* dissociation of adsorbed CH3CH(CH3)OH into adsorbed CH3CH(CH2)OH and H on F-precovered Ru(0001) (11.8 F atoms per nm²), 1.02 nm² surface supercell: rev-vdW-DF2 (remark: this method missed its lab check on clean surfaces' barriers; the barrier may be too high, as the path starts above the reactants' lowest state; any barrier to entering the layer is left out) ETS − E(gas-phase reactant) -0.11 eV